1. monoclinic GeSi11 (C2): Tersoff (force field) bulk modulus B_0 96 GPa